Cp adsorbed on Ru/Si-terminated CsCl-type RuSi(110) by optB88-vdW//rev-vdW-DF2 (remark: the same calculation in rev-vdW-DF2 missed its lab check) → formation energy (against CH4(g) and H2(g)) 5.18 eV
H adatom on Ir(111) at an initial EtCp coverage of 1.9 nm⁻², 1.61 nm² surface supercell by optB88-vdW//rev-vdW-DF2 (remark: the same calculation in rev-vdW-DF2 missed its lab check on clean surfaces) → formation energy (against H2(g)) -0.34 eV
Al(N(CH3)2)3Br adsorbed on the Al-terminated γ-TiAl(110) surface by optB88-vdW//rev-vdW-DF2 (remark: the same calculation in rev-vdW-DF2 missed its lab check) → formation energy (against Al(s), HBr(g), CH4(g), NH3(g) and H2(g)) 0.29 eV
cyclo[CCHCH(O)CHCH] adsorbed on Mo(321) by optB88-vdW//rev-vdW-DF2 (remark: the same calculation in rev-vdW-DF2 missed its lab check) → formation energy (against H2O(g), CH4(g) and H2(g)) 3.88 eV
HCO on tetragonal WSi2(112) with Si termination by r²SCAN+rVV10//rev-vdW-DF2 (remark: the same calculation in rev-vdW-DF2 missed its lab check) → formation energy (against CH4(g), H2O(g) and H2(g)) 1.36 eV
single Cl-for-O substitution in an amorphous InGaZnO4 model obtained by cooling at 3 K ps⁻¹, site average, E_F at the conduction-band edge, referenced to ½Cl2 and ½O2 by DD-PBE0 (remark: a learned potential made the glass; not checked against measurements) → formation energy (charge +1) 2.23 eV
NbBr2 adsorbate on NbSi2(10-12), Si-terminated by rev-vdW-DF2 (remark: this method missed its lab check; the surface itself rearranges) → formation energy (against Nb(s), HBr(g) and H2(g)) -3.57 eV
atomic C adsorbed on Si-terminated hexagonal MoSi2(10-11) by r²SCAN+rVV10//rev-vdW-DF2 (remark: the same calculation in rev-vdW-DF2 missed its lab check) → formation energy (against CH4(g) and H2(g)) 1.67 eV
Co(CH3NC(CH2)NCH3)(Me-amd) adsorbed on Si-terminated CoSi2(111), Me-amd: N,N'-dimethylacetamidinate by optB88-vdW//rev-vdW-DF2 (remark: the same calculation in rev-vdW-DF2 missed its lab check) → formation energy (against Co(s), CH4(g), NH3(g) and H2(g)) 6.36 eV
Ru(CH2C(CH)CH2) adsorbed on Ru(0001) by r²SCAN+rVV10//rev-vdW-DF2 (remark: the same calculation in rev-vdW-DF2 missed its lab check) → formation energy (against Ru(s), CH4(g) and H2(g)) 4.25 eV
cyclic CH2CH2CH2CH2CH adsorbed on Si-terminated NiSi2(111) by RPBE//rev-vdW-DF2 (remark: the same calculation in rev-vdW-DF2 missed its lab check) → formation energy (against CH4(g) and H2(g)) 4.38 eV
F at an interstitial site in amorphous In-Ga-Zn oxide (In:Ga:Zn = 1:1:4 at. ratio), fluoride site at q = -1, bond lengths F–Zn 2.07 and 2.48 Å, F–In 2.16 Å, E_F at the CBM, referenced to ½F2 by HSE06 hybrid DFT (remark: a learned potential made the glass; not checked against measurements; one site in one model) → formation energy (charge -1) -3.41 eV